{"formula": "tetragonal CuAgIn2S4", "sg": "#82", "xc": "DFT-LDA", "remark": "doubtful: the gap is so narrow that the bands may be crossed or inverted", "calculated band gap Eg [eV]": 0.05}
{"formula": "rhombohedral RbBiSeTe", "sg": "#160", "xc": "DFT (PBEsol)", "formation energy from the elements [eV atom⁻¹]": -0.69}
{"formula": "hexagonal LaPdSi", "sg": "#187", "case": "-1.2% [1-100] uniaxial strain", "xc": "hybrid DFT (HSE06)", "lowest zone-centre optic mode frequency (negative when imaginary) [cm-1]": 98.28}
{"formula": "orthorhombic In2GaAl2N5", "sg": "#44", "xc": "DFT (r2SCAN)", "lowest zone-centre optic mode frequency (negative when imaginary) [cm-1]": 92.47, "average lattice thermal conductivity at room temperature [W/m-K]": 81.87, "κl,avg (300 K, no isotope scattering) [W/m-K]": 83.83}
{"formula": "monoclinic PdSnSe3", "sg": "#12", "xc": "DFT-LDA", "remark": "doubtful: it includes the strain energy of another functional's geometry", "formation energy from the elements [eV atom⁻¹]": -0.26}
{"formula": "monoclinic In3AlSbAs3", "sg": "#6", "xc": "r2SCAN+SOC", "mean atomic volume [Å³ per atom]": 28.5}
{"formula": "SnGePb4", "sg": "P3m1", "xc": "DFT (r2SCAN)", "mean atomic volume [Å³ per atom]": 37.4}
{"formula": "tetragonal Y3PdMg2", "sg": "#123", "xc": "DFT (r2SCAN)", "crystallographic density Dx [g/cm³]": 4.602, "average nearest-neighbor distance [Å]": 3.161, "cell length a [Å]": 3.643, "c lattice constant [Å]": 11.46, "avg. NN distance at the Mg site (14 neighbors) [Å]": 3.472}
{"formula": "tetragonal MgMnSn", "sg": "#129", "xc": "PBEsol+SOC", "D(E) averaged from about 0.2 eV below to about 0.2 eV above EF [states/eV per atom]": 0.686, "largest atomic spin magnetic moment [Bohr magnetons]": 3.396, "maximum absolute site-resolved orbital moment m_orb [Bohr magnetons]": 0.031}
{"formula": "orthorhombic La2Cu3Ge", "sg": "#25", "xc": "PET-MAD-S 1.6 (machine-learned potential)", "isotropic shear modulus μ (Hill approximation) [GPa]": 21.44, "E_VRH [GPa]": 58.76, "Voigt-Reuss-Hill Poisson ratio ν_VRH": 0.370, "longitudinal sound velocity vl (polycrystalline) [km/s]": 3.865, "S-wave velocity of the polycrystalline material [km/s]": 1.754, "elastic Debye temperature θD [K]": 211.8}
{"formula": "tetragonal Al4NP2As", "sg": "#115", "xc": "DFT (PBEsol)", "remark": "without LO-TO splitting", "maximum zone-center phonon frequency (no LO-TO splitting) [cm-1]": 504}
{"formula": "pseudobrookite-type aluminum titanate", "case": "+2.4% [010] uniaxial strain", "xc": "DFT (PBEsol)", "remark": "without LO-TO splitting", "maximum zone-center phonon frequency (no LO-TO splitting) [cm-1]": 847}
{"formula": "monoclinic In2Ga2AsSbP2", "sg": "#6", "xc": "HISS", "calculated Eg^dir [eV]": 1.055}
{"formula": "triclinic In5GaAl2O12", "sg": "#1", "xc": "hybrid DFT (HSE06)", "highest Gamma-point phonon wavenumber of the calculated cell [cm-1]": 718.1, "mixing energy relative to In3AlO6 and Ga3AlO6 in the R-3 structure [meV atom⁻¹]": 14.93}
{"formula": "orthorhombic SrSnO3 (strontium stannate)", "sg": "#63", "case": "uniaxial strain ∥ [100]: +1.6%, transverse dimensions constant", "xc": "DFT (r2SCAN)", "static dielectric constant ε0": 12.3, "experiment": "unstrained SrSnO3 (perovskite, Pnma): static permittivity 18 (ceramic, 293 K, at 1 MHz)"}
{"formula": "CsOsF6", "sg": "R-3", "case": "-3% uniaxial strain along [1-100]", "xc": "GAM", "calculated band gap Eg [eV]": 1.67}